Calculated properties

PBEsol on HSE06 geometries predicts that Al on In's site next to Al on In's site in bixbyite In2O3 in Ia-3 (charge +1, spin 1/2, on the In site with 6 O at a mean 2.18 Å and the In site with 6 O at a mean 2.19 Å, about C1 symmetry, nucleus: In with 6 O at 2.11 to 2.32 Å, 2.32 Å from the atom with the most spin) (remark: the isotropic part lacks core polarization) has an A_iso(¹¹⁵In) of -150 MHz and an axial hyperfine parameter b for indium-115 (with A∥ = a + 2b) of -3.01 MHz.